Simulation summary

Within HSE06@PBE, MgZnO2 (C2/m) is found to have a theoretical band gap of 3.81 eV. Experimentally, Mg0.5Zn0.5O (alloy) has a band gap of 4.5 eV (film, metastable solid solution).

A 2D form of ZrTe5 (+0.8% biaxial strain in its plane) was studied in GGA-PBEsol, where its theoretical band gap equals 0.00 eV.